Computed values

1. Ga₂O₃ in the amorphous phase, Ga atom (bonded to 4 O; 3.41 Å from the defect) at an O vacancy holding one H (charge +1; as H on metal; the missing O was bonded to 3 Ga; nearest metals Ga at 2.0 Å, Ga at 2.0 Å, Ga at 2.2 Å, Ga at 3.1 Å and Ga at 3.3 Å): HSE06 on r2SCAN geometries (remark: such values missed their lab check; a learned potential made the glass) gallium-71 quadrupolar coupling C_Q 20.1 MHz
2. amorphous gallium-zinc oxide (2:1 Ga:Zn), Ga atom (bonded to 4 O at 1.81 to 1.94 Å), no defects, quench #3: r²SCAN (remark: such values missed their lab check; a learned potential made the glass) gallium-71 quadrupolar coupling C_Q 15.9 MHz, EFG asymmetry parameter η 0.56